Calculated properties

ωB97M-V/SMD//B3LYP-D4 run on the aqueous cleavage of the Si-Ge bond of Si(GeH3)2F-GeH3 (a cluster model of SiGe) by F⁻, 3 further explicit waters, etchant at 1 mol/L, an alternative to the lowest path found, associative path (remark: this method missed its lab check; rough, as a constrained structure stands in for a saddle; ωB97M-V's barriers for Ge and SiGe are far above those from measured etch rates) finished: Gibbs free energy barrier at 25 °C (largest rise from the reactants or any preceding minimum) = 55.8 kJ/mol
transition-state theory on ωB97M-V//r²SCAN+rVV10 run on amorphous Al2O3 with 7.2 OH per nm², reaction Mo(CO)6 → Mo(CO)5* + CO at a full inhibitor layer of isopropanol (bound by iPrOH + OH* → C3H7O* + H2O; 3.6 per nm²), 1.11 nm² cell, gas at 10 Pa (remark: not checked against measurements; a surface atom is drawn up, over an unknown barrier; from a constrained structure, not a true saddle; one patch of a glass that a learned potential made; the slab has a lower form; with estimated vibrations) finished: log10 of the rate constant from the adsorbed state in s⁻¹ at 250 °C = -32.4
rev-vdW-DF2//r²SCAN+rVV10 run on dicobalt hexacarbonyl tert-butylacetylene adsorbed on amorphous SiO2 with 4.1 Si-CH3 per nm², non-dissociative adsorption, θ = 0.69 nm⁻² (remark: not checked against measurements; one small patch, and a learned potential made the glass) finished: E_ads (negative for stable adsorption) = -0.64 eV
LAK + Boltzmann transport with a constant mean free path run on La₄MgIr (space group No. 216), DFT-r2SCAN optimised crystal structure (remark: not checked against measurements) finished: orbital contribution to the transverse MR ratio (3-axis avg., B·λ = 100 T·nm) = 3.5 %, orbital contribution to the transverse MR ratio (3-axis avg., B·λ = 1000 T·nm) = 94 %, orbital contribution to the longitudinal magnetoresistance at Bλ = 100 T nm, averaged over x, y and z = 1.4 %, orbital contribution to the longitudinal magnetoresistance at Bλ = 1000 T nm, averaged over x, y and z = 17 %
r²SCAN+rVV10 run on one Ar atom on free-standing monolayer h-BN with a divacancy, TS geometry for crossing the membrane (remark: bonds of the sheet break open; within the noise) finished: real wavenumber along the path with the sheet held still = 67 cm-1
rev-vdW-DF2 run on Ru(CH₂CHCHCH₂) adsorbed on Ru(0001) with an O precoverage of 11.8 nm⁻², cell cross-section 1.02 nm^2 finished: minimum Ru-Ru bond length between adsorbate and surface = 2.50 angstrom, maximum Ru–C bond distance in the adsorbate = 2.19 angstrom, maximum C–C bond distance in the adsorbate = 1.43 angstrom
GGA-PBEsol run on Co at the Σ9 (114)[11̄0] symmetric tilt boundary in face-centred cubic Cu, replacing Cu, 3.69 solute atoms per nm² (remark: a lower structure may exist; the solute's site lies off the boundary plane) finished: magnetic moment at the Co solute site = 1.56 Bohr magnetons
B2GP-PLYP-D3(BJ)//ωB97X-D3(BJ) run on O⁻ production by DEA to gas-phase AsOBr₃ with AsBr₃ as the neutral fragment (remark: not checked against measurements) finished: thermodynamic threshold energy at 0 K = 1.65 eV
B2GP-PLYP-D3(BJ)//ωB97X-D3(BJ) run on gaseous MoSF3, name: trifluorosulfidomolybdenum (remark: not checked against measurements; spin-contaminated) finished: vertical detachment energy of the anion = 3.28 eV
rev-vdW-DF2 run on subsurface interstitial H under the Si-terminated TaSi2(10-12) surface, 1.0 H atoms/nm², most stable site 2.15 to 4.3 Å deep finished: ν_min(H) (lowest of 3 modes, fixed host) = 547 cm-1, wavenumber ν̃ of the second highest of three localised hydrogen vibrations in a static lattice = 1045 cm-1, highest of the three vibrational frequencies of H (host atoms fixed) = 1413 cm-1
HSE06 + Boltzmann transport with a constant mean free path run on AuSn₂ (space group No. 61), r2SCAN-relaxed structure, a < b < c (remark: not checked against measurements) finished: orbital contribution to the transverse MR ratio (3-axis avg., B·λ = 100 T·nm) = 7.0 %, orbital contribution to the transverse MR ratio (3-axis avg., B·λ = 1000 T·nm) = 130 %, orbital contribution to the longitudinal magnetoresistance at Bλ = 100 T nm, averaged over x, y and z = 3.0 %, orbital contribution to the longitudinal magnetoresistance at Bλ = 1000 T nm, averaged over x, y and z = 35 %
RPBE on rescaled rev-vdW-DF2 geometries run on Al-terminated (001) surface of θ-CuAl₂ with one first-layer Al atom replaced by C, optimized geometry has C off its nominal site (remark: the same calculation in rev-vdW-DF2 missed its lab check on pure metals) finished: ΔE for host + CH₄(g) → host with C in place of one Al + 2 H₂(g) + Al(s) = 3.20 eV, energy of segregation from the corresponding site 4.7 Å deep to this site (negative if favorable) = -0.71 eV